First-principles data

Pd3CaSi2 (P6/mmm, #191)
functional: r2SCAN meta-GGA
electrons per atom (filled shells, Pd 4d): 9.3
band centre from the Fermi level (filled shells, Pd 4d): -3.95 eV
electrons per atom (filled shells, Si 3p): 3.0
band centre from the Fermi level (filled shells, Si 3p): -3.97 eV